1. polar o-phase (Pca21) ZrO$_2$ (001) film with 6 layers of metal ions and vacuum on both sides, polar axis c, with 1 × (O added as a peroxide) on each face per 27 Å² cell, faces named by its polarization as cut: HSE06 on r²SCAN+rVV10 geometries (remark: not checked against measurements; the film left that phase as it relaxed, and what it became depends on the search; the k-mesh can miss a band edge) ionisation potential at the positive polar surface 7.62 eV, IP (P⁻ surface) 7.75 eV, electron affinity χ of the positively poled surface 2.84 eV, electron affinity (EA) on the face with negative polarisation charge 2.97 eV, theoretical E$_{gap}$ (counting any surface states) 4.78 eV
2. a free-standing (011) film of 4 cation layers cut from polar orthorhombic (Pmn21) HfO2, indexed on a 3.4 × 5.1 × 3.8 Å cell, bare, faces named by its polarization as cut: r²SCAN+rVV10 (remark: not checked against measurements; the film left that phase as it relaxed, and what it became depends on the search; the k-mesh can miss a band edge) ionisation potential at the positive polar surface 6.79 eV, IP (P⁻ surface) 6.79 eV, electron affinity χ of the positively poled surface 2.44 eV, electron affinity (EA) on the face with negative polarisation charge 2.45 eV, theoretical E$_{gap}$ (counting any surface states) 4.35 eV